Calculated properties

We ran DFT (r2SCAN) on the BeZn2Te3(100) surface in Imm2, No. 44 (t_film = 10.4 Å) and found that its CBM depth below vacuum is 3.26 eV.

When NiPtAl in Pnma, No. 62 is calculated with TM, the DOS within ~0.4 eV of EF is 0.570 states/eV per atom.